{"compound": "monoclinic Ti2MnSe6", "space_group": "C2/m, monoclinic", "method": "rVV10", "density of states within about 0.4 eV of the Fermi level [states/eV per atom]": 0.425, "spin polarisation near the Fermi level [%]": -8.90, "largest spin moment on one atom [μB]": 2.831}